* gas-phase ion-pair formation e⁻ + NMe2Pr → CH2NMe2⁺ + C2H5⁻ + e⁻, parent molecule: N,N-dimethylpropylamine: ωB97M-V//ωB97X-D3(BJ) (remark: not checked against measurements) minimum energy thermochemically required for the reaction at 0 K 9.09 eV
* EI fragmentation NiO + e⁻ → O⁺ + Ni + 2e⁻ in the gas phase: CCSD(T)//ωB97X-D3(BJ) (remark: not checked against measurements; some of this molecule's thresholds have a large triples correction) minimum energy thermochemically required for the reaction at 0 K 17.58 eV
* the gas-phase ion-pair formation e⁻ + SnPhCl3 → SnCl3⁻ + Ph⁺ + e⁻: ωB97M-V//ωB97X-D3(BJ) (remark: not checked against measurements) minimum energy thermochemically required for the reaction at 0 K 7.28 eV
* the gas-phase dissociative electron attachment e⁻ + Mg(iPr)Cl → Mg(iPr) + Cl⁻: PBE0-D3(BJ)//ωB97X-D3(BJ) (remark: not checked against measurements) minimum energy thermochemically required for the reaction at 0 K 1.16 eV
* gas-phase dissociative electron attachment e⁻ + GeMe2Cl2 → GeMeCl2 + CH3⁻: PBE0-D3(BJ)//ωB97X-D3(BJ) (remark: not checked against measurements) minimum energy thermochemically required for the reaction at 0 K 3.35 eV
* dissociation of an isolated NH2Br molecule into NH2 and Br⁻ upon capture of a free electron: B2GP-PLYP-D3(BJ)//ωB97X-D3(BJ) (remark: not checked against measurements) minimum energy thermochemically required for the reaction at 0 K -1.20 eV
* gas-phase dissociative ionization e⁻ + GaMeBr → GaBr⁺ + CH3 + 2 e⁻: CCSD(T)//ωB97X-D3(BJ) (remark: not checked against measurements) minimum energy thermochemically required for the reaction at 0 K 10.46 eV
* process SeF4(g) + e⁻ → SeF3(g) + F⁺(g) + 2e⁻: CCSD(T)//ωB97X-D3(BJ) (remark: not checked against measurements) minimum energy thermochemically required for the reaction at 0 K 21.31 eV
* WS⁻ + F dissociation channel of electron attachment to an isolated WSF molecule: ωB97M-V//ωB97X-D3(BJ) (remark: not checked against measurements; includes a large, rough spin-orbit shift; a ground state's spin is unsure) minimum energy thermochemically required for the reaction at 0 K 4.35 eV
* gas-phase dissociative electron attachment e⁻ + BMe2Br → BMe2⁻ + Br: ωB97M-V//ωB97X-D3(BJ) (remark: not checked against measurements) minimum energy thermochemically required for the reaction at 0 K 4.50 eV
* gas-phase dissociative electron attachment e⁻ + SnMe2(tBu) → SnMe2 + tBu⁻: ωB97M-V//ωB97X-D3(BJ) (remark: not checked against measurements) minimum energy thermochemically required for the reaction at 0 K 1.41 eV
* gas-phase ion-pair formation e⁻ + InMe2(NEtMe) → InMe2⁻ + NEtMe⁺ (rearranged) + e⁻: B2GP-PLYP-D3(BJ)//ωB97X-D3(BJ) (remark: not checked against measurements) minimum energy thermochemically required for the reaction at 0 K 6.65 eV
* the gas-phase dissociative ionization e⁻ + TaCl5(thf) → TaCl5 + THF⁺ + 2 e⁻, thf: tetrahydrofuran: B2GP-PLYP-D3(BJ)//ωB97X-D3(BJ) (remark: not checked against measurements) minimum energy thermochemically required for the reaction at 0 K 10.56 eV
* reaction GeCl3(NSi2H6)(g) + e⁻ → GeCl3⁻(g) + NSi2H6(g): ωB97M-V//ωB97X-D3(BJ) (remark: not checked against measurements) minimum energy thermochemically required for the reaction at 0 K -0.07 eV
* the gas-phase dissociative electron attachment e⁻ + WCl5(SH) → WCl5⁻ + SH: r2SCAN-D4//ωB97X-D3(BJ) (remark: not checked against measurements) minimum energy thermochemically required for the reaction at 0 K -1.52 eV
* gas-phase dissociative ionization e⁻ + Ru(CO)3(PMe3) → Ru(CO)2(PMe3) + CO⁺ + 2 e⁻: r2SCAN-D4//ωB97X-D3(BJ) (remark: not checked against measurements) minimum energy thermochemically required for the reaction at 0 K 16.00 eV